[r²SCAN] ZrCoBN (P4/nmm): energy of the lowest plasmon mode = 4.96 eV, width of the transparency window above the plasmon = 0.00 eV
[r²SCAN] SrGaOsO₆ (P312), Os-189 Mossbauer data: Os quadrupole interaction eQV_zz = -24.87 mm/s, electric field gradient (EFG) Vzz at osmium nuclei = -34.9 ×10²¹ V/m², Os quadrupolar asymmetry parameter ηQ = 0.19
[r²SCAN+SOC] CrGeS₃ (P2₁/m): orbital magnetic moment of chromium with spins along the b axis = -0.016 Bohr magnetons, orbital moment of Cr with magnetisation in the [1 0 0.29] direction = -0.015 Bohr magnetons
[HSE] amorphous Hf₃₃.₃₃O₆₆.₆₇, palladium replacing hafnium, site-to-site average (remark: this method failed its lab check; a learned potential made the glass): Anderson effective correlation energy U for the -2 charge state = 1.55 eV, Anderson effective correlation energy U for the -3 charge state = 0.33 eV
[r²SCAN] Ti5IrPd4 (P4/mmm): electric field gradient (EFG) Vzz at iridium nuclei = 7.19 ×10²¹ V/m², Ir quadrupolar asymmetry parameter ηQ = 0.00, absolute value of the nuclear quadrupole coupling constant of iridium = 142 MHz, maximum iridium nuclear quadrupole resonance (NQR) frequency = 71.0 MHz
[r²SCAN] Sc₄CoIn (Immm): electric field gradient (EFG) Vzz at cobalt nuclei = 8.24 ×10²¹ V/m², Co quadrupolar asymmetry parameter ηQ = 0.51, absolute value of the nuclear quadrupole coupling constant of cobalt = 83.7 MHz, maximum cobalt nuclear quadrupole resonance (NQR) frequency = 17.4 MHz, electric field gradient (EFG) Vzz at indium nuclei = -8.89 ×10²¹ V/m², In quadrupolar asymmetry parameter ηQ = 0.33
[HSE] Na₂Mn₂CrS₆ (C2/m): theoretical bandgap energy = 0.27 eV
[r²SCAN] CsAlF₄·2H₂O (C2/c), at T = 300 K: heat-capacity-weighted anharmonic phonon linewidth as a percentage of frequency = 5.0
[HSE] Cs₂Y₇CBr₁₈ (R3̄): largest absolute integrated magnetization in any Y atomic sphere = 0.10 Bohr magnetons
[r²SCAN+rVV10] YMgSb₂ (P4/nmm): V/N = 25.6 Å³ per atom
[r²SCAN+rVV10 with HSE06 band edges] Cmcm Gd₃NbO₇(010)/Pbca ZnAs(100) heterojunction (remark: 4f levels left out): VBO (Gd₃NbO₇ relative to ZnAs) = -2.48 eV, CBO (Gd₃NbO₇ relative to ZnAs) = 0.87 eV
[r²SCAN] HfTi₂Te₄ (C2/m): Curie temperature = 119 K
[r²SCAN+SOC] Zr₂Co₃Sn₂ (R3m): magnetocrystalline anisotropy constant = 0.066 MJ/m³, E_MAE = 0.016 meV per magnetic atom
[r²SCAN] Fe₃Pt (R3̄m): electric field gradient (EFG) Vzz at platinum nuclei = -10.8 ×10²¹ V/m², Pt quadrupolar asymmetry parameter ηQ = 0.00
[HSE] SrFeF6 (R-3m): largest absolute integrated magnetization in any Fe atomic sphere = 3.38 Bohr magnetons, largest absolute integrated magnetization in any F atomic sphere = 0.11 Bohr magnetons
[r²SCAN+rVV10] La₅AuS₄ (C2/m), Au-197 Mossbauer data: Au quadrupole splitting = 1.04 mm/s, electric field gradient (EFG) Vzz at gold nuclei = 9.22 ×10²¹ V/m², Au quadrupolar asymmetry parameter ηQ = 0.65